{"formula": "*N(CH3)2 + *O → *CH3NCH2 + *OH on Mo(110)", "xc": "harmonic transition-state theory on optB88-vdW//rev-vdW-DF2", "remark": "the same calculation in rev-vdW-DF2 missed its lab check on barriers; a lower path, on which other bonds change too, may exist", "log10 of the forward rate constant in s⁻¹ at 200 °C, per site at unit coverages": -1.5, "log10 of the forward rate constant in s⁻¹ at 300 °C, per site at unit coverages": 0.9, "log10 of the forward rate constant in s⁻¹ at 400 °C, per site at unit coverages": 2.6, "lg(k_rev/s⁻¹) at 300 °C, site-normalised, unit coverages": 4.5}